Calculated properties

- gas-phase bond fission of GaF(OH) yielding Ga(OH) + F: ωB97M-V//ωB97X-D3(BJ) (remark: not checked against measurements) dissociation energy at 0 K 3.12 eV